Simulation summary

## Ga5N2Sb3 (space group #160)
DFT (PBEsol) results
remark: without LO-TO splitting
highest zone-center phonon: 604 cm-1

## Hf2GaC (space group P63/mmc)
hybrid DFT (HSE06) results
formation energy: -0.87 eV/atom

## Hf3CO2 (space group #71), (001) biaxial strain, ε = +2%
DFT (PBEsol) results
volume: 12.0 Å³/atom

## lanthanum yttrium palladium oxide (LaY3Pd4O10) (space group #6)
DFT (r2SCAN) results
density: 7.112 g/cm³
mean distance to the nearest neighbour: 2.094 Å
lattice constant a: 6.477 Å
lattice constant b: 5.511 Å
lattice constant c: 6.484 Å
β of the conventional cell: 90.13 °

## Ga7P5Sb2 (space group R3m)
PET-OMat-S (machine-learned potential) results
volume: 23.3 Å³/atom

## tungsten platinum molybdenum sulfide (WPtMo2S8) (space group #187)
r²SCAN+D3(BJ)-ATM results
volume: 18.5 Å³/atom

## zirconium cobalt silicide (Zr2CoSi2) (space group #12), -1% uniaxial strain parallel to [100]
DFT (r2SCAN) results
density of states within about 0.2 eV of the Fermi level: 0.661 states/eV per atom
energy relative to the unstrained cell: 1.061 meV/atom
uniaxial stress, positive in tension: -2.291 GPa

## HfRuCoAl (space group F-43m)
OFR2 results
density of states within about 0.2 eV of the Fermi level: 0.077 states/eV per atom